triclinic Zn7BiO3F13(4-10) (#2) by r²SCAN+rVV10 (remark: about 0.6 eV less on a face of like energy) → semilocal electron affinity 7.08 eV, semilocal ionisation energy 8.17 eV
orthorhombic TaTlF8(010) (#42) by r²SCAN+rVV10 (remark: about 0.8 eV more on a face of like energy) → semilocal electron affinity 6.06 eV, semilocal ionisation energy 10.11 eV
monoclinic Hg3Cd4O7HCl(001) (#10) by r²SCAN+rVV10 (remark: the crystal distorts in a learned potential) → semilocal electron affinity 5.18 eV, semilocal ionisation energy 6.42 eV
KNa2BiO4 (C2/m), (110) surface by r²SCAN+rVV10 → semilocal electron affinity 3.05 eV, semilocal ionisation energy 4.47 eV
monoclinic W3ZrSr2Ba2O6N6(10-1) (#5) by r²SCAN+rVV10 (remark: a learned potential puts a cut that couldn't be used 0.74 J/m² lower) → semilocal electron affinity 2.98 eV, semilocal ionisation energy 4.00 eV
cubic CsBI4(100) (#216) by r²SCAN+rVV10 (remark: the crystal distorts in a learned potential) → semilocal electron affinity 4.00 eV, semilocal ionisation energy 6.39 eV
monoclinic MgCs4S3(100) (#4) by r²SCAN+rVV10 → semilocal electron affinity -0.13 eV, semilocal ionisation energy 2.72 eV